DFT results

Calculations on the vacancy-Ga pair (Vac_{O}–Ga_{Ge}) in rutile germanium oxide (space group P4_2/mnm) (charge 0, spin 1/2, about Cs symmetry, nucleus: O with 2 Ge at 1.86 to 1.88 Å and 1 Ga at 1.89 Å, 1.86 Å from the atom with the most spin) with HSE06 (remark: this charge is never the stable one) yield an isotropic ¹⁷O hyperfine coupling a of -130 MHz, an axial ¹⁷O hyperfine coupling b (A∥ = a + 2b) of -11.5 MHz, a quadrupole coupling eQVzz/h of ¹⁷O of 8.13 MHz, a field-gradient asymmetry η of 0.46, a net spin on the atom (in its Voronoi cell) of 0.082 electrons and a net s spin on the atom (in its PAW sphere) of 0.014 electrons.
Calculations on the band of the symmetric Si-C stretch of CH3 bonded to Si (mixed with the symmetric Si-O stretch of O bonded to two Si; one mode per cell) at the reacting site before the step O-SiMe3* + SiH2Cl2 → O-SiH2Cl* + SiMe3Cl (earlier: SiMe3(NMe2) binds at O-H and loses NMe2 as HNMe2) on low-cristobalite SiO2(101) (single-silanol coverage: 4.9 nm⁻²) (1.6 nm² surface cell) with PBEsol (remark: such values missed their lab check in r2SCAN+rVV10; less sure, as it couples to atoms that were held) yield a harmonic wavenumber of 586 cm-1.
With HSE06, we obtain for N on O's site near the interface of SiO2 on the polar faces of GaN (1.2 Å into the amorphous SiO2 from interface 2, the N face, (000-1), of GaN against SiO2, at a site bonded to 2 Si, Fermi level at the VBM of GaN, against N2 molecules and O2 molecules) (remark: one site in one model; includes a wider rearrangement of the stack; not converged with the cell's size; not checked against measurements) a formation energy (charge +3) of 1.72 eV, a formation energy (charge +2) of 1.05 eV and a formation energy (charge +1) of 1.53 eV.
With r2SCAN on HSE06 geometries, we obtain for the Pt-Ga pair (Pt_{Si}–Ga_{Si}) in diamond cubic silicon (charge 0, spin 1/2, about Cs symmetry, nucleus: Ga with 3 Si at 2.39 to 2.41 Å and 1 Pt at 2.50 Å, part of the defect, 2.5 Å from the atom with the most spin) a net spin on the atom (in its Voronoi cell) of 0.015 electrons.
Calculations on Ca-substituted m-phase Hf0.75Zr0.25O2 (P21/c) with a Ca cation fraction of 3.12% and a compensating O-vacancy fraction of 1.56% (zero stress, one Hf23Zr8CaO63 special quasirandom structure (SQS)) with r2SCAN+rVV10 yield an effective coordination number of Ca of 5.9, a mean bond length of Ca of 2.268 Å, an effective coordination number of Hf of 6.7, a mean bond length of Hf of 2.125 Å, an effective coordination number of Zr of 6.6 and a mean bond length of Zr of 2.134 Å.
Calculations on a freestanding 1.88 nm (112) film of Al3Hf (space group I4/mmm) (D0₂₂ (tI8) structure, thickness 8 atomic layers) with PBEsol on rescaled r2SCAN geometries (remark: this method missed its lab check on elements' work functions) yield a work function of 4.05 eV.
Calculations on O trapped at a vacancy of Si in NbSi2 (space group P6222) (O next to 1 Si) with r²SCAN yield a Bader charge of O of -1.48 e and a Bader volume of O of 11.3 Å³.
With r²SCAN, we obtain for Nb at the (21-31) twin boundary in hcp Ru (substituting for Ru 0.2 Å from the boundary plane, one solute atom per 0.93 nm²) (remark: this method missed its lab check) a segregation energy from a substitutional site in bulk Ru (negative if bound) of -0.52 eV.
Calculations on a substitutional Be impurity at the C site (Be_{C}) in vanadium aluminum carbide (space group P6_3/mmc) with r²SCAN (remark: not checked against measurements) yield a solution energy (against bulk Be and diamond) of 3.29 eV.
Calculations on a substitutional Be impurity at the Si site (Be_{Si}) in 4H-silicon carbide (4H polytype, charge -1, Cs symmetry, local vibrational mode: the 3rd highest of 3, mainly a stretch of C-Be, in a phonon gap) with r²SCAN (remark: its lab check passed, but had no case like this) yield an isotope shift of the harmonic wavenumber (¹³C in place of ¹²C at a C 1.83 Å from the defect's Be) of -15.2 cm-1.
With HSE06, we obtain for Cd on Ga's site next to Mg on Ga's site in wurtzite GaN (space group P63mc) (charge 0, spin 1, about Cs symmetry, nucleus: Ga with 4 N at 1.93 to 1.96 Å, 5.2 Å from the atom with the most spin) (remark: the isotropic part lacks core polarization) an isotropic ⁶⁹Ga hyperfine coupling a of -42.4 MHz and an axial ⁶⁹Ga hyperfine coupling b (A∥ = a + 2b) of 0.93 MHz.
With PBEsol, we obtain for the vacancy-Cd pair (Vac_{Zn}–Cd_{Zn}) in zinc-blende ZnS (most stable configuration on the diffusion path) (remark: a rival form or path lies close; not checked against measurements) a relaxation volume (charge -2, Fermi level at the valence band top) of -2.2 Å³ and a relaxation volume (charge -2, Fermi level at the conduction band bottom) of -19.7 Å³.
With r²SCAN, we obtain for a Si dangling bond (backed by three O) with added O near the interface of SiO2 on Si0.75Ge0.25(001) strained to Si (z = 3.6 Å into amorphous SiO2, with z = 0 at interface 2) (remark: one site in one model; the site was built around H, so may be tight; a lower structure may be missing; the passivant also bonds to other atoms; not checked against measurements) a passivation reaction energy (negative if exothermic) exchanging atoms with O2 molecules (Fermi level at mid-gap of Si0.75Ge0.25) of -3.43 eV and a passivation reaction energy (negative if exothermic) from H2O, releasing H2 (Fermi level at mid-gap of Si0.75Ge0.25) of -0.95 eV.
With transition-state theory on r2SCAN+rVV10, we obtain for a single Co adatom on Ta(110) with Ru in a quarter of its top layer (remark: not checked against measurements; the added element's arrangement is assumed; the prefactor is assumed, and may be tenfold off) a rate per path of exchange with a surface atom (25 °C) of 7e-05 s⁻¹, a rate per path of exchange with a surface atom (100 °C) of 0.16 s⁻¹, a rate per path of exchange with a surface atom (250 °C) of 1100 s⁻¹ and a rate per path of exchange with a surface atom (400 °C) of 140000 s⁻¹.
Calculations on the reaction O-H* + O-Ti(OiPr)3* → (O)2Ti(OiPr)2* + iPrOH (later ligand exchange; following O-H* + Ti(OiPr)4 → O-Ti(OiPr)3* + iPrOH; the grafted Ti is bonded to two O and one OH of the surface) on amorphous Ta2O5 surface bearing 4.7 OH groups per nm² (1.27 nm² supercell) with r2SCAN+rVV10 (remark: not checked against measurements; one patch of a glass that a learned potential made) yield a desorption energy of the gaseous product of 1.86 eV.
With r²SCAN, we obtain for scandium trialuminide (space group Pm-3m) (L12, pulled along [211], free to relax laterally and in shear) (remark: past the first instability in r2SCAN) a distance between the Al-Sc neighbours that the load stretches most (at 17.5% tensile strain) of 3.263 Å, a distance between the Al-Sc neighbours that the load stretches most (at 20% tensile strain) of 3.318 Å, a distance between the Al-Sc neighbours that the load stretches most (at 22.5% tensile strain) of 3.374 Å, a distance between the Al-Sc neighbours that the load stretches most (at 25% tensile strain) of 3.430 Å and a distance between the Al-Sc neighbours that the load stretches most (at 27.5% tensile strain) of 3.486 Å.
Calculations on Hf(NEtMe)4 adsorbed on bare Al(111) (coverage 0.69 per nm², intact) with r2SCAN+rVV10 yield a work function change on adsorption of -1.28 eV.
Calculations on the aqueous cleavage of the Si-N bond of SiF3-NHSiH3 (a cluster model of silicon nitride) by acid hydrolysis with H3O⁺ (6 further explicit waters, etchant at 1 mol/L, associative path) with ωB97M-V/C-PCM//B3LYP-D4 (remark: this method missed its lab check; the change with temperature is unreliable; ωB97M-V's Si-N barriers are far below those from measured etch rates) yield a log10 of the Eyring rate per bond in s⁻¹ (80 °C, 1 mol/L of etchant) of 4.2 and a log10 of the Eyring rate per bond in s⁻¹ (160 °C, 1 mol/L of etchant) of 3.7.
With RPBE ΔSCF on r2SCAN+rVV10 geometries, we obtain for a surface W atom (bonded to 10 W, and to Si of the adsorbate; 0.1 Å above the adsorbate-free surface's top heavy atom) beside the adsorbed product of the step SiH3(NiPr2) → SiH3* + NiPr2* on bare W(110) (coverage 0.88 per nm²) (remark: its lab check passed, but had no case like this; the product may have lower forms) a core-level W 4f7/2 binding energy (from the Fermi level, calibrated to one measured line) of 31.08 eV and a core-level W 4f7/2 binding-energy shift (relative to the substrate's own line) of -0.31 eV.
With DD-r2SCAN, we obtain for a substitutional Pt impurity at the Ti site (Pt_{Ti}) in antiferrodistortive strontium titanium oxide (net magnetization 0 μB (q = 0), 1 μB (q = -1)) (remark: depends on the cell's size; may include a distortion of the host itself; such values missed their lab check) a vertical photoionization energy (electron release from charge -1) of 1.74 eV and a vertical emission energy if radiative (hole capture at charge -1) of 2.01 eV.
With HSE06, we obtain for Pd on Mg's site in MgZnSe2 (space group P-4m2) (an ordered alloy) a highest stable charge of 1 e and a lowest stable charge of -1 e.
Calculations on the reaction NiH* + F* + H2(g) → NiH2* + HF(g) at a top Ni atom (originally bonded to 5 F) on NiF2 surface with (110) orientation (1.20 nm² supercell) with r2SCAN+rVV10 (remark: not checked against measurements) yield a reaction energy of the ligand's uptake of 1.36 eV.
Calculations on vacancy-mediated Cl diffusion on the O sublattice in hafnium orthosilicate (space group I4_1/amd) (path: the lowest for long-range travel, charge +1) with DD-r2SCAN (remark: not checked against measurements) yield a migration barrier of 4.54 eV, a migration volume (positive if pressure raises the barrier) of -0.4 Å³, a slope of the migration barrier with tensile biaxial strain in the (001) plane of -32 meV/%, a slope of the migration barrier with tensile strain under uniaxial stress along [100] (minimum over orientations) of -151 meV/% and a slope of the migration barrier with tensile strain under uniaxial stress along [100] (maximum over orientations) of 121 meV/%.
With DD-r2SCAN, we obtain for Mo on Ga's site in zinc-blende GaAs (space group F-43m) (in its lowest form at each charge) a relaxation volume (charge -1, Fermi level at the valence band top) of 2.6 Å³, a relaxation volume (charge -1, Fermi level at the conduction band bottom) of -15.6 Å³, a slope of the formation energy with tensile biaxial strain in the (001) plane (charge -1, Fermi level at the valence band top) of -14 meV/% and a slope of the formation energy with tensile strain under uniaxial stress along [110] (charge -1, Fermi level at the valence band top) of -7 meV/%.
With r2SCAN with HSE06 band edges, we obtain for interstitial Au in Ta3N5 (space group Cmcm) (in the growth that favours it most, with chemical potentials relative to the elements of 0 eV for Au) (remark: a lower state may be missing; not checked against measurements) a formation energy with Fermi level at valence band top (charge +3) of -0.55 eV, a formation energy with Fermi level at valence band top (charge +2) of 0.29 eV, a formation energy with Fermi level at valence band top (charge +1) of 0.81 eV and a formation energy with Fermi level in mid gap of 1.95 eV.
Calculations on an O atom (bonded to 1 In, 1 Ga and 1 Zn; 3.51 Å from the defect) at interstitial H (charge -1; as a hydroxyl; nearest metals Zn at 2.5 Å, In at 2.7 Å, Zn at 2.7 Å, Zn at 2.8 Å and In at 3.1 Å) in amorphous In-Ga-Zn oxide (In:Ga:Zn = 2:1:3) with r²SCAN (remark: not checked against measurements; a learned potential made the glass; metals trap two of the electrons, and in HSE06 such forms are almost never as stable as charge +1; includes a lasting rearrangement of the glass; without the cell's charged background, about 0.2 eV higher per unit of positive charge; with the core hole its sign may differ) yield an initial-state O 1s binding-energy shift (relative to its element's mean in the defect-free film) of -0.08 eV and an initial-state O 1s binding-energy shift (relative to the same atom without the defect) of -0.30 eV.
With r²SCAN, we obtain for a freestanding [100]-oriented nanowire, 0.97 nm in diameter, of palladium monosilicide (space group Pnma) (28 atoms per unit cell, composition Pd14Si14) (remark: this method missed its lab check on elements' work functions; partly reconstructed from the ideal cut) a work function of 4.72 eV.
With HSE06 on r2SCAN geometries, we obtain for a Zn atom (bonded to 4 O at 1.86 to 2.04 Å) in non-crystalline In-Zn oxide of metal composition In:Zn = 1:5 (pristine, quenched model 5) (remark: such values missed their lab check; a learned potential made the glass) a quadrupole coupling C_Q of ⁶⁷Zn of -27.4 MHz.
Calculations on Si adatom defect on a suspended 1T-HfS2 monolayer with dielectric-dependent range-separated hybrid r2SCAN (remark: such values missed their lab check) yield a transition level above valence band (0/-1) of 2.87 eV, a transition level below conduction band (0/-1) of 0.19 eV and a transition level relative to the vacuum level (0/-1) of -4.63 eV.
Calculations on vacancy-assisted Na migration in tantalum mononitride (space group P-62m) (replacing tantalum, with a tantalum-site vacancy as its partner) with PBEsol on r2SCAN geometries (remark: the same calculation in r2SCAN missed its lab check; may not be converged with the cell's size) yield an activation energy of diffusion at a fixed vacancy concentration of 4.61 eV.
With PBEsol + Kubo-Greenwood, we obtain for random substitution of ruthenium by argon in ruthenium aluminide (space group Pm-3m) (6.1 defects per 100 lattice sites, i.e. 12% of the Ru sublattice, static lattice, directionally averaged) (remark: many defects may have changed form on relaxing) a residual resistivity of 130 μΩ cm and a residual resistivity per defect concentration of 21 μΩ cm per % of sites.
Calculations on Pca2_1 Hf0.5Zr0.5O2:(La,Ce) with 6.25% La and 3.12% Ce on the cation sublattice and 1.56% charge-compensating V_O on the O sublattice (zero stress, one Zr15Hf14La2CeO63 special quasirandom structure (SQS)) with r2SCAN+rVV10 yield a mean polar displacement of the anions from their fluorite sites of 0.261 Å.